alpha-aluminum oxide [R-3c], C–vacancy defect pair (C_Al–Va_O), charge 0, spin 1/2, about C1 symmetry, nucleus: O with 1 C at 1.47 Å and 3 Al at 1.90 to 2.21 Å, 1.47 Å from the atom with the most spin by r²SCAN on HSE06 geometries (remark: this charge is never the stable one) -> ¹⁷O CQ -7.56 MHz, atomic spin population (Voronoi partitioning) 0.048 electrons
reaction Si2H6* + Br* → SiH3SiH2* + HBr* on Si/Ti-terminated C54-TiSi2(131) (axes a < b < c) by r²SCAN+rVV10//rev-vdW-DF2 (remark: not checked against measurements; an adsorbate has partly split) -> reaction energy E_rxn, non-interacting separate adsorbates 1.51 eV
h-boron nitride [P6₃/mmc], O on the N site (O_N) by r²SCAN+rVV10 with HSE06 band edges (remark: this method missed its lab check) -> most positive stable charge state 1 e, q_min (lowest stable charge state) -1 e
amorphous TiO₂ surface bearing 4.1 OH groups per nm², tetrakis(dimethylamido)hafnium adsorbed on a full inhibitor layer of ethanol (bound by EtOH + OH* → C2H5O* + H2O; 4.1 per nm²), lateral cell area 1.46 nm², under 10 Pa of gas by transition-state theory on r²SCAN+rVV10 (remark: not checked against measurements; one patch of a glass that a learned potential made; with estimated vibrations) -> common logarithm of the fraction of sites occupied by the intact molecule at equilibrium at 250 °C, disregarding reactions -3.3
hydrogen-terminated diamond (111) surface with one H on each surface C, band of the symmetric Si-C stretch of CH3 bonded to Si (one mode per cell) at the reacting site after the step C-H* + SiMe3(NMe2) → C-SiMe3* + HNMe2, A_cell = 0.9 nm² by rev-vdW-DF2 (remark: not checked against measurements; the product may have lower forms) -> out-of-plane IR intensity per cell 6.7 km/mol
a-GaZnO (Ga:Zn = 5:1), Ga atom (bonded to 4 O at 1.79 to 1.87 Å), quenched sample no. 2, free of defects by HSE06 on r²SCAN geometries (remark: such values missed their lab check; a learned potential made the glass) -> nuclear quadrupole coupling constant C_Q of ⁷¹Ga -18.9 MHz
dissociation of adsorbed AlHF₂ into adsorbed AlHF and F on the Al/Rh-terminated RhAl(110) surface by rev-vdW-DF2 -> breaking Al-F bond distance at the TS 3.05 Å, absolute value of the transition-state imaginary frequency, frozen slab 48 1/cm, net charge on the adsorbate at the saddle point (Bader partitioning) -0.08 e, ZPE correction to the forward barrier -0.04 eV
clean iridium (111) surface, ordered monolayer of the phosphonic acid C12H27O3P (R-PO(OH)2 → RPO3H* + ½ H2, R = dodecyl), 5.24 × 10¹⁴ molecules/cm², 1 per cell by BEEF-vdW on rev-vdW-DF2 geometries (remark: not checked against measurements) -> bare-surface work function Φ0 5.72 eV